First-principles data

| Formula | Method | Remark | Result |
|---|---|---|---|
| V_OH defect (one H inside an O vacancy) in a-In-Si-Zn-O with In:Si:Zn = 3:1:2 | DD-PBE0 | a learned potential made the glass; not checked against measurements; leaves out levels buried in the valence band; some of its traps are shallow in r2SCAN, and may ionise in a larger cell | std. dev. over sites of the occupied defect KS level, charge -1 0.35 eV |
| vacant O site in amorphous In–Al oxide (In:Al = 2:1) | HSE06 | a learned potential made the glass; probably too shallow; leaves out levels buried in the valence band; some of its traps are shallow in r2SCAN, and may ionise in a larger cell | std. dev. over sites of the occupied defect KS level, charge 0 0.36 eV |